Simulation summary

Ta4N5 (space group No. 87), C at a vacancy trap on the Ta sublattice, C with 1 N in its coordination shell, host N pushed out of the lattice sites by r2SCAN meta-GGA -> vibrational energy ħω of C in the fixed host (lowest of three modes) 36 meV, vibrational energy ħω of C in the fixed host (middle of three modes) 96 meV, vibrational energy ħω of C in the fixed host (highest of three modes) 171 meV